{"compound": "bare Mo(110) against SiOCH (modelled by methylated amorphous SiO2 with 2.8 Si-CH3 and 1.4 OH per nm²)", "system": "initial uptake of tricarbonyl(2,3-dimethylbutadiene)ruthenium with no inhibitor, 10 Pa precursor partial pressure", "method": "transition-state theory on rev-vdW-DF2//r²SCAN+rVV10 (no better than guessing on published processes)", "remark": "this method missed its lab check on sticking probabilities; first steps on ideal surfaces, not a film's selectivity; one patch of a glass that a learned potential made; the slab may have a lower form; this approach missed its lab check on selectivity; uptake on Mo(110) may be too high; uptake on SiOCH may be too low", "decadic logarithm of the uptake rate ratio r(Mo(110))/r(SiOCH) at 150 °C": 14.3}